DFT results

| compound | system | method | remark | result |
|---|---|---|---|---|
| initially bare Mo(211), after adsorbing 6.2 Br per nm² | reaction HBr(g) → Br(surface) + 1/2 H2(g), 0.97 nm² cell | r2SCAN+rVV10 | this method missed its lab check; r2SCAN+rVV10's magnetism here may be an artefact | mean ΔE_rxn from zero up to this coverage -2.55 eV |
| S-covered Ru(10-10) at a coverage of 2.2 S atoms/nm², starting from the clean surface | reaction S(g) → S(surface), 0.92 nm² surface cell | RPBE//r2SCAN+rVV10 | r2SCAN+rVV10 missed its lab check; r2SCAN+rVV10's magnetism here may be an artefact | mean ΔE_rxn from zero up to this coverage -5.35 eV |
| clean RuAl(110) surface after uptake of 12.0 Cl atoms/nm² | reaction 1/2 Cl2(g) → Cl(surface), 1.00 nm² surface cell | rev-vdW-DF2//r2SCAN+rVV10 | r2SCAN+rVV10 missed its lab check; a rebuilt layer, which a real surface needn't reach; r2SCAN+rVV10's magnetism here may be an artefact | mean ΔE_rxn from 8.0 nm⁻² up to this coverage -1.57 eV |
| rearranged form of bare monoclinic ZrO2(001), after replacing 8.4 O per nm² by S | reaction O(surface) + 1/2 S2(g) → S(surface) + 1/2 O2(g), 1.07 nm² surface cell | HSE06//r2SCAN+rVV10 | not checked against measurements; a rebuilt layer, which a real surface needn't reach | mean ΔE_rxn from zero up to this coverage 1.90 eV |
| 4H-SiC(000-1), with one H on each top C atom, after replacing 6.1 H per nm² by I | reaction H(surface) + 1/2 I2(g) → I(surface) + 1/2 H2(g), 0.98 nm² cell | RPBE//r2SCAN+rVV10 | r2SCAN+rVV10 missed its lab check on metals; on the hexagonally stacked one of this polytype's two terraces | mean ΔE_rxn from zero up to this coverage 1.23 eV |
| initially bare α-Al2O3(1-102), after replacing 12.3 O per nm² by S | reaction O(surface) + 1/2 S2(g) → S(surface) + 1/2 O2(g), 1.22 nm² surface cell | rev-vdW-DF2//r2SCAN+rVV10 | not checked against measurements; a rebuilt layer, which a real surface needn't reach | mean ΔE_rxn from zero up to this coverage 2.40 eV |
| initially bare diamond(100), with symmetric dimers (2×1), after adsorbing 1.0 HCl per nm² | reaction HCl(g) → HCl(surface, split or whole), 1.01 nm² surface cell | rev-vdW-DF2//r2SCAN+rVV10 | r2SCAN+rVV10 missed its lab check on metals; r2SCAN+rVV10's magnetism here may be an artefact | mean ΔE_rxn from zero up to this coverage -3.26 eV |
| clean rutile SnO2(110) surface after O → 2 F exchange at 0.8 O sites per nm² | reaction O(surface) + 2 HF(g) → 2 F(surface) + H2O(g), 1.29 nm² surface cell | (RPA+rSE)@PBEsol//r2SCAN+rVV10 | not checked against measurements; sensitive to the slab's thickness | mean ΔE_rxn from zero up to this coverage -1.94 eV |
| Ge(111), each top Ge atom capped by one H, after adsorption of 9.6 H nm⁻² | reaction 1/2 H2(g) → H(surface), 1.25 nm² surface cell | RPBE//r2SCAN+rVV10 | r2SCAN+rVV10 missed its lab check on metals; a rebuilt layer, which a real surface needn't reach | mean ΔE_rxn from zero up to this coverage 0.24 eV; mean ΔE_rxn from 6.4 nm⁻² up to this coverage 0.21 eV |
| clean ZrN(100) surface after uptake of 2.4 O atoms/nm² | reaction H2O(g) → O(surface) + H2(g), 0.84 nm² surface cell | rev-vdW-DF2//r2SCAN+rVV10 | not checked against measurements; a rebuilt layer, which a real surface needn't reach | mean ΔE_rxn from zero up to this coverage -0.93 eV |
| initially bare Al(100), after adsorbing 9.4 I per nm² | reaction 1/2 I2(g) → I(surface), 1.27 nm² cell | RPBE//r2SCAN+rVV10 | r2SCAN+rVV10 missed its lab check; a rebuilt layer, which a real surface needn't reach | mean ΔE_rxn from zero up to this coverage -0.95 eV; mean ΔE_rxn from 6.3 nm⁻² up to this coverage -0.69 eV |
| F-covered Au(100) at a coverage of 8.9 F atoms/nm², starting from the clean surface | reaction F(g) → F(surface), 1.34 nm² surface cell | rev-vdW-DF2//r2SCAN+rVV10 | r2SCAN+rVV10 missed its lab check; a rebuilt layer, which a real surface needn't reach | mean ΔE_rxn from zero up to this coverage -2.94 eV |